With B2GP-PLYP-D3(BJ)//ωB97X-D3(BJ), we obtain for the gas-phase dissociation InBr3(PMe3) → InBr2(PMe3) + Br (remark: not checked against measurements) a BDE(0 K) of 3.54 eV. Calculations on the gas-phase dissociation HfCl(OMe)3 → Hf(OMe)3 + Cl with r2SCAN-D4//ωB97X-D3(BJ) (remark: not checked against measurements) yield a BDE(0 K) of 5.38 eV. With B2GP-PLYP-D3(BJ)//ωB97X-D3(BJ), we obtain for symmetric cleavage of the isolated [NbF5]2 dimer into two neutral NbF5 units (remark: not checked against measurements) a BDE(0 K) of 1.08 eV. Calculations on the gas-phase dissociation nOctSH → CH2CH2CH2CH2CH2CH2SH + C2H5 (parent molecule: 1-octanethiol) with r2SCAN-D4//ωB97X-D3(BJ) (remark: not checked against measurements) yield a BDE(0 K) of 3.32 eV. With ωB97M-V//ωB97X-D3(BJ), we obtain for the reaction Mo(CO)3(PH3)(g) → Mo(CO)2(PH3)(g) + CO(g) (remark: not checked against measurements) a BDE(0 K) of 1.82 eV. Calculations on the gas-phase dissociation Zr(NMe2)(OH)2 → Zr(OH)2 + NMe2 with r2SCAN-D4//ωB97X-D3(BJ) (remark: not checked against measurements; a ground state's spin is unsure) yield a BDE(0 K) of 3.87 eV. Calculations on the gas-phase dissociation AlH3(PMe3) → AlH2(PMe3) + H with ωB97M-V//ωB97X-D3(BJ) (remark: not checked against measurements) yield a BDE(0 K) of 3.69 eV. Calculations on the gas-phase dissociation NMe → N + CH3 with ωB97M-V//ωB97X-D3(BJ) (remark: not checked against measurements) yield a BDE(0 K) of 3.24 eV. With ωB97M-V//ωB97X-D3(BJ), we obtain for the gas-phase dissociation HNC → CN + H (parent molecule: hydrogen isocyanide) (remark: not checked against measurements; unsure, as CCSD(T) disagrees) a BDE(0 K) of 5.12 eV. With B2GP-PLYP-D3(BJ)//ωB97X-D3(BJ), we obtain for the gas-phase dissociation Hf(EtCp)(NMe2)3 → Hf(EtCp)(NMe2)2 + NMe2 (remark: not checked against measurements) a BDE(0 K) of 3.97 eV. Calculations on the dissociation of gaseous Bi(OH) into Bi and OH with B2GP-PLYP-D3(BJ)//ωB97X-D3(BJ) (remark: not checked against measurements) yield a BDE(0 K) of 2.75 eV. With CCSD(T)//ωB97X-D3(BJ), we obtain for the dissociation of gaseous Si(NCO) into Si and NCO (remark: not checked against measurements) a BDE(0 K) of 4.63 eV. With ωB97M-V//ωB97X-D3(BJ), we obtain for the gas-phase dissociation Mo(EtCp)2H2 → Mo(EtCp)2H + H (remark: not checked against measurements) a BDE(0 K) of 2.76 eV. With PBE0-D3(BJ)//ωB97X-D3(BJ), we obtain for the dissociation of CoCl(CO)2 into Co(CO)2 and Cl in the gas phase (remark: not checked against measurements; the double hybrid and the other functionals disagree) a BDE(0 K) of 3.91 eV. Calculations on the gas-phase dissociation AlBr3(PMe3) → AlBr3 + PMe3 with r2SCAN-D4//ωB97X-D3(BJ) (remark: not checked against measurements) yield a BDE(0 K) of 1.65 eV. Calculations on the gas-phase dissociation MoCpBr → MoCp + Br with CCSD(T)//ωB97X-D3(BJ) (remark: not checked against measurements) yield a BDE(0 K) of 4.79 eV. With r2SCAN-D4//ωB97X-D3(BJ), we obtain for the gas-phase dissociation IrCp(C2Me2)(CO) → IrCp(CO) + MeC≡CMe (C2Me2: 2-butyne) (remark: not checked against measurements; a ground state's spin is unsure) a BDE(0 K) of 2.56 eV. With B2GP-PLYP-D3(BJ)//ωB97X-D3(BJ), we obtain for the dissociation of SiF(OH)2 into Si(OH)2 and F in the gas phase (remark: not checked against measurements) a BDE(0 K) of 4.56 eV. With PBE0-D3(BJ)//ωB97X-D3(BJ), we obtain for the dissociation of SnHCl into SnCl and H in the gas phase (remark: not checked against measurements) a BDE(0 K) of 2.42 eV. With CCSD(T)//ωB97X-D3(BJ), we obtain for the reaction HfF2(OH)(g) → HfF2(g) + OH(g) (remark: not checked against measurements; the spin-orbit correction may lower a closed shell slightly too much) a BDE(0 K) of 5.41 eV. With r2SCAN-D4//ωB97X-D3(BJ), we obtain for the gas-phase dissociation SeO2Cl → SeO2 + Cl (remark: not checked against measurements) a BDE(0 K) of 0.94 eV. With PBE0-D3(BJ)//ωB97X-D3(BJ), we obtain for the gas-phase dissociation nBu → nPr + CH2 (parent molecule: butyl radical) (remark: not checked against measurements) a BDE(0 K) of 4.15 eV. Calculations on the gas-phase dissociation VBr2 → VBr + Br with ωB97M-V//ωB97X-D3(BJ) (remark: not checked against measurements) yield a BDE(0 K) of 3.98 eV. Calculations on the gas-phase dissociation Hf(MeCp)Me(OMe) → HfMe(OMe) + MeCp with ωB97M-V//ωB97X-D3(BJ) (remark: not checked against measurements) yield a BDE(0 K) of 4.36 eV.